Calculated properties

* Tb$_{2}$S$_{3}$ (Pnma, No. 62), calculated at 600 K: DFT (r2SCAN) 3rd-order/2nd-order force ratio in percent for thermal displacements with classical statistics 22, percentage of the inverse lifetime of heat-carrying phonons due to four-phonon collisions 12, tunnelling contribution as a percentage of thermal conductivity 20
* SrAlH$_{5}$ (Pbcm, No. 57), calculated at 300 K: DFT (r2SCAN) 3rd-order/2nd-order force ratio in percent for thermal displacements with classical statistics 20, percentage of the inverse lifetime of heat-carrying phonons due to four-phonon collisions 9, tunnelling contribution as a percentage of thermal conductivity 6
* Na$_{4}$Al$_{3}$Ge$_{3}$O$_{12}$Br (P$\bar{4}$3n, No. 218), calculated at 300 K: DFT (r2SCAN) 3rd-order/2nd-order force ratio in percent for thermal displacements with classical statistics 16, percentage of the inverse lifetime of heat-carrying phonons due to four-phonon collisions 13, tunnelling contribution as a percentage of thermal conductivity 12
* La6Sb4O12Te3 (Fd-3m), at 300 K: DFT (r2SCAN) 3rd-order/2nd-order force ratio in percent for thermal displacements with classical statistics 16, percentage of the inverse lifetime of heat-carrying phonons due to four-phonon collisions 6, tunnelling contribution as a percentage of thermal conductivity 13